Simulation summary

compound  case  method  remark  result
non-crystalline HfO2 with 6.7 surface OH groups per square nanometer  reaction [C2H2N3]* + HfCl4 → Cl* + [C2H2N3]HfCl3* at a full inhibitor layer of 1,2,4-triazole (bound by triazole + OH* → C2H2N3* + H2O; 4.2 per nm²), 1.19 nm² supercell  rev-vdW-DF2//r2SCAN+rVV10  not checked against measurements; from a constrained structure, not a true saddle; one patch of a glass that a learned potential made  TS energy relative to separated reactants -0.83 eV; activation energy from the adsorbed state 0.41 eV
bare TiN(100) surface  reaction MoCl5 → MoCl4* + Cl* at a full inhibitor layer of imidazole (bound by imidazole → C3H3N2* + ½ H2; 3.9 per nm²), 1.78 nm² supercell  rev-vdW-DF2//r2SCAN+rVV10  not checked against measurements; from a constrained structure, not a true saddle  TS energy relative to separated reactants -1.55 eV; inhibitor-induced shift in transition-state energy (inhibited minus uninhibited surface, each at its best site) 3.28 eV
methylated amorphous SiO2 (a model of SiOCH), with 2.8 Si-CH3 and 1.4 OH per nm², carrying the product of O-H* + Ru(EtCp)(NC4H4) → O-Ru(EtCp)* + pyrrole  reaction Ru(EtCp)* + H2 → RuH* + EtCpH, 1.45 nm² supercell  HSE06-D3(BJ)//r2SCAN+rVV10  not checked against measurements; from a constrained structure, not a true saddle; one patch of a glass that a learned potential made; the reference surface relaxed to a lower form; the slab may have a lower form  TS energy relative to separated reactants 0.60 eV
bare W(110)  reaction MoO2Br2 → MoO2Br2* (between the inhibitors) at a full inhibitor layer of butanethiol (bound by BuSH → C4H9S* + ½ H2; 6.1 per nm²), less one molecule per cell,, 1.48 nm² cell  rev-vdW-DF2//r2SCAN+rVV10  not checked against measurements; the inhibitors move aside, over an unknown barrier; the reference layer relaxed to a lower form; the top may be a constrained point on the way into the layer  TS energy relative to separated reactants -0.21 eV
Ru (0001), bare  reaction Ru(acac)3 → C15H20O6Ru* + H* (by C-H scission; Ru(acac)3 = tris(acetylacetonato)ruthenium) at a full inhibitor layer of acetic acid (bound by AcOH → C2H3O2* + ½ H2; 7.6 per nm²), 1.57 nm² supercell  rev-vdW-DF2//r2SCAN+rVV10  not checked against measurements; a higher saddle may lie on the way; the inhibitors move aside, over an unknown barrier  TS energy relative to separated reactants 2.36 eV; activation energy from the adsorbed state 2.93 eV; inhibitor-induced shift in transition-state energy (inhibited minus uninhibited surface, each at its best site) 5.25 eV
Mo (110), bare  reaction Ru(cymene)(chd) → C16H21Ru* + H* (by C-H scission; Ru(cymene)(chd) = (1,3-cyclohexadiene)(p-cymene)ruthenium), 1.12 nm² supercell  optB88-vdW//r2SCAN+rVV10  r2SCAN+rVV10 missed its lab check on barriers; crowded by its periodic images  TS energy relative to separated reactants -2.87 eV
Cu (111), bare  reaction [C4H9S]* + Ru(chd)(CO)3 → [C4H9S]Ru(chd)(CO)2* + CO (Ru(chd)(CO)3 = tricarbonyl(1,3-cyclohexadiene)ruthenium) at a full inhibitor layer of butanethiol (bound by BuSH → C4H9S* + ½ H2; 6.1 per nm²), 1.48 nm² supercell  optB88-vdW//r2SCAN+rVV10  not checked against measurements; from a constrained structure, not a true saddle  TS energy relative to separated reactants 6.79 eV; activation energy from the adsorbed state 7.32 eV
native cobalt oxide, modelled as wurtzite CoO(0001) with 5.7 bridging OH/nm²  reaction C2H5O* + H2O → EtOH + OH* at a full inhibitor layer of ethanol (bound by EtOH + OH* → C2H5O* + H2O; 5.7 per nm²), 1.40 nm² supercell  rev-vdW-DF2//r2SCAN+rVV10  r2SCAN+rVV10 missed its lab check on layers' densities and losses; the reference surface relaxed to a lower form; this method nearly closes the oxide's gap  TS energy relative to separated reactants -0.14 eV; energy of the adsorbed products relative to the separated reactants -0.35 eV; ΔE_r for non-interacting reactants going to non-interacting products 0.22 eV; byproduct desorption energy, E_des 0.57 eV
amorphous Al2O3 with 7.2 OH per nm²  reaction O-H* + AlMe2(OiPr) → O-AlMe2* + iPrOH (AlMe2(OiPr) = isopropoxodimethylaluminium) at a full inhibitor layer of aniline (bound by aniline + OH* → C6H6N* + H2O; 4.5 per nm²), less one molecule per cell,, 1.11 nm² cell  rev-vdW-DF2//r2SCAN+rVV10  not checked against measurements; one patch of a glass that a learned potential made; the slab has a lower form; the top may be a constrained point on the way into the layer  TS energy relative to separated reactants 0.41 eV; inhibitor-induced shift in transition-state energy (inhibited minus uninhibited surface, each at its best site) 2.57 eV
amorphous Si3N4 with 4.3 NH2 and 4.3 NH per nm², carrying the product of Ru(PhEt)(Et-chd) → Ru(PhEt)* + Et-chd  reaction Ru(PhEt)* + H2 → Ru(H2)* + PhEt (with the co-reactant's H-H bond parted), 1.16 nm² supercell  optB88-vdW//r2SCAN+rVV10  not checked against measurements; a lower path may exist; from a constrained structure, not a true saddle; its edge-sharing tetrahedra may be unusually reactive; one patch of a glass that a learned potential made; the precursor's own reaction is doubtful; the reference surface relaxed to a lower form; the slab has a lower form; the surface rearranged as it relaxed  TS energy relative to separated reactants 0.63 eV